compound, system, functional, remark, "log10 of the equilibrium fractional coverage by the intact molecule, ignoring reactions (250 °C)"
(2×1)-O/Mo(110) with 1/2 ML of O at 3-fold sites, "H2 adsorbed, 1.12 nm² cell, gas at 10 Pa", transition-state theory on r2SCAN+rVV10, not checked against measurements, -9.5
amorphous Si3N4 with 4.3 NH2 and 4.3 NH per nm², "CF3C2H4SH adsorbed, 1.16 nm² cell, gas at 10 Pa", transition-state theory on ωB97M-V//r2SCAN+rVV10, not checked against measurements; one patch of a glass that a learned potential made; the slab has a lower form, -6.7